Calculated properties

HSE06+D3(BJ) predicts that Se [C2/m] has a calculated E$_{gap}$ of 0.0 eV. In experiments on Se (P3121), the band gap is 1.85 eV (300 K). DFT-r2SCAN predicts that Y$_{3}$Bi$_{5}$O$_{4}$ [C2] (lattice parameters set to Y$_{3}$Sc$_{5}$O$_{4}$ values) has a minimum optical phonon frequency ω$_{min}$ at the Γ point (imaginary modes negative) of 44.65 cm^-1. rigid-ion Morse (force field) predicts that normal spinel MgAl$_{2}$O$_{4}$ (-2.4% (111) biaxial strain) has an E(ε) − E(0) of 14.48 meV per atom and an average of the two in-plane principal stresses (tension taken as positive) of -10.60 GPa. DFT-PBEsol predicts that TiZrMo$_{2}$Si$_{2}$ [I4mm] (remark: without LO-TO splitting) has a highest Γ-point phonon frequency of 394 cm^-1. vdW-DF-cx gives Sr$_{2}$Ir$_{3}$Rh [R$\bar{3}$m] an atomic volume of 19 Å^3/atom. r2SCAN+D3(BJ) gives YRhAgZn [F$\bar{4}$3m] an atomic volume of 18 Å^3/atom. optB88-vdW predicts that PdPtAg$_{10}$ [C2/m] has a density of states within about 0.4 eV of the Fermi energy of 0.267 states/eV per atom. rev-vdW-DF2 predicts that TlHSe [I4mm] has a harmonic mean of the directional hole effective masses of 0.414 m_0. DFT-HSE06 predicts that MgBeZn$_{2}$S$_{4}$ [R3m] has a calculated E$_{gap}$ of 3.9 eV. DFT-r2SCAN predicts that TaNb$_{3}$As$_{2}$P$_{2}$ [Cm] has a minimum distance from Nb to its nearest neighbors of 2.533 Å and a longest center-to-vertex distance in the Nb coordination polyhedron of 2.633 Å. DFT-r2SCAN gives TiBaN2 [I-42d] an atomic volume of 17 Å^3/atom. PET-OMat-S (machine-learned potential) gives SrCo2In2 [I4/mmm] a K$_{0}$ of 60 GPa. vdW-DF3-opt2 gives Co$_{2}$Al$_{2}$Si [P$\bar{3}$m1] (-2% uniaxial deformation along [0001]) a calculated E$_{gap}$ of 0.0 eV. DFT-PBEsol predicts that LiCo$_{2}$GaS$_{4}$ [I$\bar{4}$2m] has a K$_{0}$ of 63 GPa. SevenNet-l3i5 (machine-learned potential) gives Gd$_{2}$AsO$_{2}$ [I4/mmm] a formation energy from the elements of -2.6 eV atom⁻¹. SevenNet-0 (machine-learned potential) gives LiAuO2 [Cmcm] a formation energy from the elements of -0.8 eV atom⁻¹. DFT-PBEsol gives Mg$_{3}$ZnO$_{4}$ [P4/nmm] (-2.25% (001) biaxial strain) a calculated minimum direct energy gap of 3.576 eV. DFT-r2SCAN predicts that Cs$_{2}$PbBrI$_{3}$ [Immm] (-0.8% (001) biaxial strain) has a longest center-to-vertex distance in the Br coordination polyhedron of 2.943 Å and an out-of-plane strain normal to (001) of 0.343 %. PET-OMAD-S (machine-learned potential) gives MoRh$_{6}$Al [P4/mmm] (remark: without LO-TO splitting) a highest Γ-point phonon frequency of 272 cm^-1. DFT-PBEsol gives SrLaO$_{4}$ [Cm] ((100) biaxial strain, ε$_{∥}$ = +2.25%, ε$_{⊥}$ = 0) (remark: without LO-TO splitting) a highest Γ-point phonon frequency of 1032 cm^-1. vdW-DF3-opt2 gives W$_{3}$MoGeSi$_{7}$ [P4mm] a calculated E$_{gap}$ of 0.0 eV. DFT (LDA) predicts that IrPt$_{2}$Pd [P4/mmm] (lattice parameters set to CoPt$_{2}$Pd values) has a ⟨v$_{F}$⟩ of 3.261 10⁵ m/s. CAM-B3LYP+SOC gives CuAlSTe [Cc] (+2% biaxial strain in the (001) plane) a calculated E$_{gap}$ of 5.1 eV. DFT-PBEsol predicts that AlBNP [P3m1] (+1.5% (0001) biaxial strain) has an atomic volume of 12 Å^3/atom.